First-principles data

## (10-14) Y2AsTe surface in R-3m, No. 166
r²SCAN results
ΔE_ads of undissociated H2 at the r²SCAN level: -0.18 eV

## BaInAlTe4 in P4/nbm, No. 125
r²SCAN results
volume per atom: 38.2 Å³/atom

## A15 Ta3Au in Pm-3n
r²SCAN results
density ρ: 17.37 g cm⁻³
energy above the lowest-energy combination of other phases: 55 meV per atom
cohesive energy: 6.88 eV/atom
total DOS at the Fermi energy: 1.47 per eV per atom

## 4H-tin disulfide in P63mc, No. 186
r²SCAN+rVV10 results
volume per atom: 23.1 Å³/atom